Calculated properties

Task: estimate the transition-state theory on rev-vdW-DF2//r2SCAN+rVV10 (no better than guessing on published processes) result for the initial uptake of tricarbonyl(2,3-dimethylbutadiene)ruthenium after the inhibitor butanal (100 Pa; a layer with a one-molecule gap in each cell wherever it stays) on clean Ru(0001) vs. SiOCH modelled as methylated a-SiO₂ with 2.8 Si-CH₃/nm² and 1.4 OH/nm² (precursor partial pressure 10 Pa) (remark: this method missed its lab check on sticking probabilities; first steps on ideal surfaces, not a film's selectivity; one patch of a glass that a learned potential made; the limits are for a further step that takes 1 s or no time; the slab may have a lower form; this approach missed its lab check on selectivity; uptake on Ru(0001) may be too high; uptake on SiOCH may be too low).
Answer: lower limit of log10 of the uptake rate on Ru(0001) over that on SiOCH (250 °C) 12.6, lower limit of log10 of the uptake rate on Ru(0001) over that on SiOCH (350 °C) 11.4, upper limit of log10 of the uptake rate on Ru(0001) over that on SiOCH (250 °C) 15.0 and upper limit of log10 of the uptake rate on Ru(0001) over that on SiOCH (350 °C) 13.9